When CaBiNiO5 in P21/c is calculated with r²SCAN+U, the electron DOS mass mde is 3.6 m0, the Nc at room temperature is 1.7e+20 cm^-3, the energy of the next same-spin conduction band above the lowest conduction band is 0.07 eV, the mh is 9.4 m0, the m*_DOS,h is 9.8 m0 and the Nv at room temperature is 7.7e+20 cm^-3.
When CH5MnO4P in Pnma is calculated with r²SCAN+rVV10, the net spin moment is 0.0 μ_B/atom.
We ran DFT-r2SCAN on PbAm2O2 in I4/mmm and found that its ε″ (interband, 3 eV) is 1.5 and its ε″ (interband, 5 eV) is 5.0.
We ran DFT-r2SCAN on Sr3YIr8 in R3m and found that its second-order elastic constant C11 is 249 GPa, its second-order elastic constant C12 is 133 GPa, its second-order elastic constant C13 is 130 GPa, its second-order elastic constant C33 is 259 GPa, its second-order elastic constant C44 is 56.5 GPa and its second-order elastic constant C14 is -6.5 GPa.